First-principles data

rhombohedral Pb₄SnSe₄Te (R3m, #160); LDA; elastic constant C44: 52.90 GPa; Poisson's ratio (Hill average): 0.250
trigonal Al₂SrGe₂O₈ (P-3, #147); PET-OMat-S (machine-learned potential); elastic constant C44: 27.39 GPa; Poisson's ratio (Hill average): 0.312; longitudinal speed of sound in a polycrystal: 6.021 km/s; transverse speed of sound in a polycrystal: 3.149 km/s; elastic Debye temperature: 424.2 K
hexagonal AuBaAs (P-6m2, #187); PET-OMat-S (machine-learned potential); elastic constant C44: 19.86 GPa; Poisson's ratio (Hill average): 0.287; longitudinal speed of sound in a polycrystal: 3.333 km/s; transverse speed of sound in a polycrystal: 1.823 km/s; elastic Debye temperature: 198.2 K
trigonal WTa₅CN₅ (P3m1, #156); SevenNet-0 (machine-learned potential); elastic constant C44: 92.95 GPa; Poisson's ratio (Hill average): 0.318; longitudinal speed of sound in a polycrystal: 5.608 km/s; transverse speed of sound in a polycrystal: 2.899 km/s; elastic Debye temperature: 435.3 K
tetragonal GaHfSc₂ (P4/mmm, #123); SevenNet-l3i5 (machine-learned potential); elastic constant C44: 21.68 GPa; Poisson's ratio (Hill average): 0.322; longitudinal speed of sound in a polycrystal: 3.558 km/s; transverse speed of sound in a polycrystal: 1.825 km/s; elastic Debye temperature: 218.5 K
CsKO (R3m); GGA-PBEsol; elastic constant C44: 1.43 GPa; Poisson's ratio (Hill average): 0.243
tetragonal Ga₆HfY (P4/mmm, #123); GGA-PBEsol; elastic constant C44: 41.36 GPa; Poisson's ratio (Hill average): 0.301; longitudinal speed of sound in a polycrystal: 4.224 km/s; transverse speed of sound in a polycrystal: 2.253 km/s; elastic Debye temperature: 288.6 K
rhombohedral AlBiSe₃ (R3m, #160); PET-OMAD-S+D3(BJ) (machine-learned potential); elastic constant C44: 24.35 GPa; Poisson's ratio (Hill average): 0.287
trigonal Ga₆PAs₂Sb₃ (P3m1, #156); PET-MAD-S 1.6 (machine-learned potential); elastic constant C44: 32.22 GPa; Poisson's ratio (Hill average): 0.244; Vickers hardness (empirical estimate): 5.328 GPa; longitudinal speed of sound in a polycrystal: 4.451 km/s; transverse speed of sound in a polycrystal: 2.590 km/s; elastic Debye temperature: 291.1 K
rhombohedral KHI₂ (R-3m, #166); SevenNet-0 (machine-learned potential) (remark: doubtful: it relaxed to a cell whose proportions differ from the given one's by over 8%); elastic constant C44: 1.54 GPa; Poisson's ratio (Hill average): 0.363; longitudinal speed of sound in a polycrystal: 1.933 km/s; transverse speed of sound in a polycrystal: 0.895 km/s; elastic Debye temperature: 81.27 K
Mn8CN (Fm-3m); GGA-PBEsol (remark: doubtful); elastic constant C44: 135.8 GPa; largest spin moment on one atom: 3.118 μB; Poisson's ratio (Hill average): 0.218; longitudinal speed of sound in a polycrystal: 7.821 km/s; transverse speed of sound in a polycrystal: 4.697 km/s; elastic Debye temperature: 714.4 K
tetragonal BaCsCl₃ (P4/mbm, #127); GGA-PBEsol; elastic constant C44: 5.87 GPa; highest zone-centre vibration of the computed cell: 218.4 cm⁻¹; Poisson's ratio (Hill average): 0.338